Computed values

Nd3Th [R-3m, no. 166] was studied in anisotropic Eliashberg theory in r²SCAN, where its Tc within anisotropic Migdal-Eliashberg theory at the r2SCAN level equals 6.1 K.
Within anisotropic Eliashberg theory in r²SCAN, Co3BeSi4 [R-3m, no. 166] is found to have a Tc within anisotropic Migdal-Eliashberg theory at the r2SCAN level of 0.4 K.